Q: What does r2SCAN+rVV10 give for the reaction O-H* + Mo(MeCp)(CO)2(NO) → O-Mo(CO)2(NO)* + MeCpH (Mo(MeCp)(CO)2(NO) = dicarbonyl(methylcyclopentadienyl)(nitrosyl)molybdenum) on Cu2O(100) with 5.6×10¹⁴ cm⁻² bridging OH (copper native oxide model) (in-plane cell area 1.43 nm²)?
A: The dTS(H–C) of the bond formed in the reaction is 1.32 Å, the dTS(Mo–O) of the bond formed in the reaction is 2.15 Å, the O–H separation at the saddle point for the bond that breaks is 1.29 Å, the Mo-C interatomic distance at the TS geometry (min. of 5 bonds broken in the reaction) is 2.47 Å, the longest molybdenum–carbon distance in the transition state among the 5 such bonds broken in the reaction is 3.10 Å and the lower bound on the magnitude of the imaginary vibrational frequency at the transition state is 1029 cm-1.

Q: What does transition-state theory on r2SCAN+rVV10 give for the reaction [C6H6N]* + Ru(tmm)(CO)3 → [C6H6N]Ru(tmm)(CO)2* + CO (Ru(tmm)(CO)3 = tricarbonyl(trimethylenemethane)ruthenium) at a full inhibitor layer of aniline (bound by aniline + OH* → C6H6N* + H2O; 3.9 per nm²) on amorphous Ta2O5 with 4.7 OH per nm² (1.27 nm² cell, gas at 10 Pa) (remark: not checked against measurements; one patch of a glass that a learned potential made; the slab has a lower form; with estimated vibrations)?
A: The log₁₀ of the net reaction rate per surface site (s⁻¹) at 150 °C, side reactions ignored is -24.2, the log₁₀ of the net reaction rate per surface site (s⁻¹) at 250 °C, side reactions ignored is -19.8 and the log₁₀ of the net reaction rate per surface site (s⁻¹) at 350 °C, side reactions ignored is -16.7.

Q: What does r2SCAN on r2SCAN+rVV10 geometries give for a C atom (in C2H6N; bonded to 3 H and N; one of 2 alike) of the adsorbed product of the step Hf(NMe2)4 → Hf(NMe2)3* + NMe2* on bare Rh(111) (coverage 1.01 per nm²) (remark: the product may have lower forms)?
A: The Q_Bader of C (ground state) is 0.39 e, the Bader charge on core-ionised C, counting the hole's positive charge is -0.78 e, the adsorbate's uptake of Bader electrons in response to core ionisation (overstates the charge transfer) is 0.64 and the spread of the C 1s initial-state shifts across like atoms (highest minus lowest) is 0.15 eV.

Q: What does r2SCAN+rVV10//rev-vdW-DF2 give for the reaction CH3C(C)CHC(CH3)CH2O* → CH3C(C)CHC(CH3)CHO* + H* on Ru(10-11) (remark: not checked against measurements)?
A: The ΔrE for separately adsorbed species is -0.89 eV.

Q: What does BEEF-vdW on rev-vdW-DF2 geometries give for an ordered monolayer of the phosphonic acid C4H11O3P (R-PO(OH)2 → RPO3H* + ½ H2, R = butyl) on bare Au(111) (remark: not checked against measurements; without the herringbone reconstruction; a small difference, which magnifies errors)?
A: The ΔE_rxn per additional molecule for a coverage change from 3.43 to 3.92 nm⁻² (exothermic if negative) is 0.2 eV and the ΔE_rxn per additional molecule for a coverage change from 3.92 to 4.58 nm⁻² (exothermic if negative) is -0.2 eV.

Task: estimate the HSE06 on r2SCAN geometries result for an In atom (bonded to 6 O; 3.57 Å from the defect) at interstitial H (charge -1; as H on metal; nearest metals Zn at 1.6 Å, Zn at 1.7 Å, Zn at 3.0 Å, Ga at 3.1 Å and Zn at 3.2 Å) in amorphous InGaZnO4 (remark: such values missed their lab check, which had only other elements; a learned potential made the glass; usually not the lowest form at this charge).
Answer: C_Q (e²qQ/h) of ¹¹⁵In -171 MHz

Task: estimate the PBEsol on r2SCAN+rVV10 geometries result for an unsupported (110) nanosheet comprising 8 cationic layers of orthorhombic Pca21-Hf0.5Zr0.5O2 ([001] polar axis, Hf and Zr on alternating atomic planes, pristine surfaces) (remark: not checked against measurements).
Answer: E_surf (mean of both faces) 1.59 J m-2, relative energy with the bulk monoclinic (P21/c) phase set to zero 512.8 meV per cation, bulk energy difference ΔE, parent phase minus monoclinic (P21/c) phase 55.8 meV per cation and absolute vacuum-level difference between the two surfaces 0.01 eV

Q: What does HSE06-D3(BJ)//r2SCAN+rVV10 give for the reaction Zr(py)2* + 4 F* → Zr vacancy + ZrF4(py)2(g) (py = pyridine) at a top Zr atom (originally bonded to 6 F) on beta-ZrF4 (100) (1.54 nm² slab cell) (remark: not checked against measurements; a state may be metastable)?
A: The E_des of the etch product is 3.72 eV.

Q: What does RPBE ΔSCF on r2SCAN+rVV10 geometries give for a surface Ru atom (bonded to 6 Al and 4 Ru, and to C and O of the adsorbate; 0.1 Å above the adsorbate-free surface's top heavy atom) beside intact adsorbed EtCOOH on bare (110) face of RuAl (θ = 1.00 nm⁻²) (remark: its lab check passed, but had no case like this; its calibration, in a metal, may not carry over)?
A: The Ru 3d5/2 core-electron binding energy (CEBE) from EF on a scale anchored to one measured line is 279.16 eV.

Task: estimate the rev-vdW-DF2//r2SCAN+rVV10 result for the reaction O-H* + Ti(NMe2)4 → O-Ti(NMe2)3* + HNMe2 (first ligand exchange) on monoclinic ZrO2(-111) ALD starting surface with 4.5 bridging hydroxyls (OH) per nm² (in-plane supercell area 1.33 nm²) (remark: r2SCAN+rVV10 missed its lab check on barriers).
Answer: ΔE‡ (from the adsorbed state) 0.16 eV, apparent barrier referenced to separated reactants -1.10 eV, Eb,rev referenced to the adsorbed products 0.25 eV and overall barrier height, largest energy difference between any state and a later, higher one, counting desorption 0.16 eV

Q: What does TASK give for interstitial H near the interface of Si3N4 with Al0.25Ga0.75N of either polarity (1.4 Å into the amorphous Si3N4 from interface 1, the metal face, (0001), of Al0.25Ga0.75N against Si3N4, bonded to 1 N at charge +1, bonded to 1 Si at charge -1) (remark: one site in one model; a metastable level in HSE06; the defect moves or rebonds away from this site; the H stays a proton, with its electrons on the stack's own atoms; the same calculation in HSE06 missed its lab check)?
A: The defect transition level (0/-1) above EV of Al0.25Ga0.75N is 1.35 eV.

Q: What does r2SCAN-D4//ωB97X-D3(BJ) give for gaseous BiF5 (name: bismuth pentafluoride) (remark: not checked against measurements; an electronic state is unsure)?
A: The vertical IP is 13.93 eV.

Task: estimate the transition-state theory on optB88-vdW//r2SCAN+rVV10 result for HfCl4 adsorbed on a full inhibitor layer of acetylacetone (enol) (bound by Hacac → C5H7O2* + ½ H2; 3.3 per nm²), less one molecule per cell, on bare (110) face of molybdenum (in-plane cell area 1.54 nm²) (remark: not checked against measurements; with estimated vibrations).
Answer: Arrhenius activation energy of molecular desorption at 250 °C 1.32 eV, log10 of the molecular desorption rate constant in s⁻¹ at 150 °C 1.4, log10 of the molecular desorption rate constant in s⁻¹ at 250 °C 4.4 and log10 of the molecular desorption rate constant in s⁻¹ at 350 °C 6.5

Task: estimate the scalar-relativistic Hartree-Fock result for an isolated system of one neutral chlorine atom and one neutral molybdenum atom (lowest electronic state found, head-on collision, vs. center-of-mass energy) (remark: not checked against measurements).
Answer: internuclear separation at closest approach for E = 1000 eV 0.548 Å and internuclear separation at closest approach for E = 3000 eV 0.3748 Å

Task: estimate the GGA-PBEsol result for rutile TiO2 with 1 Mg for Ti and 2 interstitial H in 16 formula units (lowest arrangement found, stress-free, space group P1, the ideal rutile cell's axes a ≤ b) (remark: not checked against measurements; the rutile cell can't hold a distortion that may lower it; functionals disagree on whether it's polar; undoped rutile TiO2 comes out much too soft; includes local shifts around the defects).
Answer: average polar shift of Ti in the a direction 0.000 Å, average b-axis polar displacement of titanium atoms 0.001 Å and mean Ti polar displacement ⟨uc⟩ 0.007 Å

Q: What does transition-state theory on optB88-vdW//r2SCAN+rVV10 give for the reaction O-H* + AlH3(NMe3) → O-AlH2(NMe3)* + H2 (AlH3(NMe3) = trihydrido(trimethylamine)aluminium) on methylated amorphous SiO2 with 2.8 × 10¹⁴ Si-CH3/cm² and 1.4 × 10¹⁴ OH/cm² (SiOCH model) (at a gas pressure of 10 Pa, in a 1.45 nm² simulation cell) (remark: not checked against measurements; one patch of a glass that a learned potential made; the slab may have a lower form)?
A: The lg(k_des/s⁻¹) for gaseous product desorption, T = 250 °C is 13.0.

Task: estimate the B3LYP-D4/C-PCM with 12 explicit outer waters result for aqueous [Ni(HO2)3(H2O)3]⁻ (octahedral, triplet, ligand bound by 3 O, protonated at O ×3; ligand, in any protonation state: peroxide).
Answer: average Ni–O(ligand) bond length 2.083 Å, average Ni–Ow bond distance 2.124 Å, H-bond count with outer waters (solute as donor) 6 and number of H-bonds accepted by the solute from the outer waters 10

Q: What does PBE0-D3(BJ) give for gaseous Si(iBu)4?
A: The interatomic distance between the central silicon atom and the carbon atom of the ligand is 1.893 Å, the q(Si) of the central atom, IAO is 1.09 e and the q_Bader(Si), central atom is 2.80 e.

Q: What does B2GP-PLYP-D3(BJ)//ωB97X-D3(BJ) give for the Cl–H bond in gas-phase HCl (remark: not checked against measurements)?
A: The bond dissociation energy D_0 is 4.26 eV.

Task: estimate the r2SCAN meta-GGA result for N_i diffusion in Hf (P63/mmc, #194) (highest-energy TS for 3D migration, N neighbors: 3 Hf) (remark: rough, from a coarse k-mesh).
Answer: relaxation volume 10.4 Å3

Q: What does r2SCAN meta-GGA give for interfacial F at coincident Rh(111)/w-AlN(000-1) (N-terminated) (solute in place of Rh, 2.9 Å away from the interface plane, areal density one solute per 0.75 nm², 4:3 cell matching, rotation angle 30°, AlN in-plane strains of -0.1% and -0.1%) (remark: not checked against measurements; an idealized interface, with no sites tried inside the AlN)?
A: The solute binding energy relative to a substitutional site in bulk Rh, negative if bound is -0.25 eV.

Q: What does PBE0-D3(BJ)/SMD//B3LYP-D4 give for H3O⁺-mediated hydrolysis of the Si–C bond of the SiC or SiCO model cluster Si(OH)3-CH2SiH3 in water (2 additional explicit water molecules, 1 M etchant, direct pathway without an adduct, not the lowest path found) (remark: this method missed its lab check; probably too high, as the hydronium must stay beside the bond)?
A: The Gibbs free energy barrier at 25 °C (largest rise from the reactants or any preceding minimum) is 142.1 kJ/mol.

Q: What does B2GP-PLYP-D3(BJ)//ωB97X-D3(BJ) give for the gas-phase dissociative ionization e⁻ + SiMe3(CH2Ph) → SiMe3 + CH2Ph⁺ + 2 e⁻ (remark: not checked against measurements)?
A: The Eth (thermochemical, 0 K) is 10.55 eV.

Q: What does r2SCAN+rVV10 give for HfO2:Ce (Pca2₁, Ce on 6.25% of cation sites) (relaxed lattice parameters and positions (zero stress), one Hf30Ce2O64 SQS, no configurational averaging) (remark: not checked against measurements)?
A: The B_VRH is 225 GPa and the VRH shear modulus is 115 GPa.

Task: estimate the r2SCAN-D4//ωB97X-D3(BJ) result for the gas-phase dissociative ionization e⁻ + TaOF → TaO⁺ + F + 2 e⁻ (remark: not checked against measurements).
Answer: Eth (thermochemical, 0 K) 13.93 eV

Q: What does ωB97M-V//ωB97X-D3(BJ) give for the gas-phase EI fragmentation pathway W(CO)2(N2) + e⁻ → [W(CO)2]⁺ + N2 + 2e⁻ (remark: not checked against measurements; unsure, as CCSD(T) disagrees; a ground state's spin is unsure)?
A: The Eth (thermochemical, 0 K) is 8.27 eV.

Task: estimate the one-shot HSE06 on r2SCAN+rVV10 orbitals and geometries result for a (001)-oriented freestanding β-Ga2O3 (C2/m) film 6 cation layers thick (clean surfaces, biaxial strain ε = -2%, indices of the 12.2 × 3.0 × 5.8 Å bulk cell) (remark: not checked against measurements; the k-mesh can miss a band edge).
Answer: electron affinity E_vac − EC (bulk EC, avg. of both faces) 4.91 eV

Task: estimate the HSE06 hybrid DFT result for a hafnium–oxygen divacancy (Va_Hf–Va_O) in monoclinic HfO2 (P21/c, #14) (lowest-energy structure taken separately for each charge) (remark: its two charges lie on unlike sites or axes; not checked against measurements).
Answer: (-2/-3) level relative to the valence band maximum 5.14 eV, pressure coefficient of ε(-2/-3) − EV 14 meV/GPa and pressure coefficient of EC − ε(-2/-3) -13 meV/GPa

Task: estimate the B3LYP-D4/C-PCM result for the transition state of the first step in aqueous-phase Si-Sn cleavage of the SiGeSn model compound Si(OH)3-SnH3 by H2O (3 further explicit waters, in pure water, associative path; at this point: Si-O forms).
Answer: Si–Sn distance to the leaving group 2.575 Å, magnitude of the unstable-mode frequency 94 cm-1, bond-forming Si–O distance 2.243 Å and angle between the forming bond and the leaving-group bond 80 deg

Q: What does rev-vdW-DF2 give for Al(dmap)(CH3) adsorbed on Cu(111) (dmap: 1-dimethylamino-2-propoxide)?
A: The Al–N bond distance in the adsorbate is 2.14 Å and the largest C-N bond length inside the adsorbate is 1.50 Å.

Q: What does B2GP-PLYP-D3(BJ)//ωB97X-D3(BJ) give for SeF4⁺ formation from gas-phase SeF5 (e⁻ + SeF5 → SeF4⁺ + F + 2e⁻) (remark: not checked against measurements)?
A: The Eth (thermochemical, 0 K) is 13.62 eV.

Task: estimate the r2SCAN+rVV10 on rescaled PBEsol geometries result for step B, running along a close-packed row and exposing a triangular microfacet, on the nitrogen-terminated (111) surface of TiN (Fm-3m, #225) (unreconstructed single-layer step, vicinal (332) surface, terrace width 13.8 Å, most stable edge termination in PBEsol at mid-range chemical potentials, lowest-coordinated atom 3-fold N, deficit of 0.67 N atoms per period relative to bulk plus terraces) (remark: such dipoles came out smaller than the few measured ones).
Answer: dipole moment per step-edge period μ_step (positive for a work function decrease) 1.741 D